First-principles data

## Br2 Cu1 Fe1 I2 [P1]
MACE-MPA-0 (machine-learned potential) results
formation enthalpy: -0.50 eV per atom

## Ag3 Au1 Ti4 Zr4 [I4mm]
r²SCAN results
formation enthalpy: -0.14 eV per atom